Simulation summary

crystal, space group, functional, result, observed
BaCa6Pd3O12, C2, r²SCAN, calculated least direct gap 1.86 eV, -
MgIn2Ga2O7, P63mc, HSE, calculated least direct gap 3.62 eV; calculated band gap with spin-orbit coupling 3.46 eV, -
AcZnAsO, P4/nmm, HSE, calculated least direct gap 1.15 eV; density 7.78 g/cm³; energy above competing phases -152 meV/atom, -
ordered In0.5Ga0.5As, I-42d, HSE, calculated least direct gap 0.86 eV, "In0.5Ga0.5As (alloy, F-43m): band gap = 0.75 eV"